Within HSE06, Ba2 Cu1 O8 P2 (space group C2/m) (remark: not the ground state) is found to have a minimum distance between any two atoms of 1.515 angstrom.
Al1 Ga2 Li3 O6 (space group Cm) was studied in HSE06, where its minimum distance between any two atoms equals 1.676 angstrom.
Within HSE06, As1 Ge1 P1 Zn1 (space group Cc) is found to have a minimum distance between any two atoms of 2.341 angstrom.
SrPSe3 (space group P21/c) was studied in PBEsol, where its minimum distance between any two atoms equals 2.190 angstrom.
Ir1 Na2 O4 (space group C2/m) was studied in r2SCAN, where its minimum distance between any two atoms equals 1.832 angstrom.
Ga2SSe2 (space group Cm) was studied in HSE06, where its minimum distance between any two atoms equals 2.325 angstrom.
Ag2 Si1 Te3 (space group P2₁/c) was studied in PBEsol, where its minimum distance between any two atoms equals 2.487 angstrom.
N4 Ru1 Ti1 Zr2 (space group P2₁/m) was studied in r2SCAN, where its minimum distance between any two atoms equals 2.067 angstrom.